Calculated properties

formula  space group  case  theory  result  experiment
MoRu  P-6m2  -3.6% (0001) biaxial strain  GGA-PBEsol  relative change in the (0001) interplanar spacing 2.173 %  -
Sn2NbTiO6  I4mm  -  GGA-PBEsol  ρ 6.095 g/cm^3; mean distance to the closest neighbouring atom 1.997 Å; lattice parameter a 5.579 Å  -
Pt3PdGeSi3  Pm  -  GGA-PBEsol  DOS near EF (about ±0.2 eV) 0.249 states/eV per atom  -
SiGe  Pmma  -  GW (G0W0 from PBEsol)  calculated bandgap 0.81 eV  Si0.5Ge0.5 (alloy, amorphous): optical gap = 1.43 eV (film, hydrogenated a-Si,Ge:H, about 50 at.% Ge, magnetron sputtered, Tauc plot)
SnSi3O8  C2  -  rigid-ion Morse (force field)  frequency of the lowest Γ-point optical mode (negative values denote imaginary frequencies) 87.40 cm^-1  -
Pb3HfTi2O9  Cmmm  under an applied pressure of 2 GPa  r²SCAN  atomic volume 12.7 Å3/atom  -
NbW3Mo2  Amm2  -  GGA-PBEsol  DOS near EF (about ±0.2 eV) 0.450 states/eV per atom  -
TaNbN2  P-6  -  PET-OMat-S (machine-learned potential)  formation energy from the elements -1.12 eV atom⁻¹  -
Al2AsSb  R3m  -  revPBE+D3(BJ)  conduction-band effective mass 0.12 m₀  -
Ge2Sc2Te5  P-3m1  using the Ge2Au2Te5 cell parameters  GGA-PBE  calculated bandgap 0.00 eV  -
Sc2AlN3  P-3m1  -  PET-OMat-S (machine-learned potential)  formation energy from the elements -1.67 eV atom⁻¹  -
RhCuAl4  Cmmm  -  GGA-PBEsol  ρ 4.635 g/cm^3; mean distance to the closest neighbouring atom 2.521 Å; lattice parameter a 5.465 Å; cell parameter along the b axis 8.471 Å; c-axis lattice parameter 4.246 Å; mean distance between the rhodium site and the 10 closest atoms 2.566 Å  -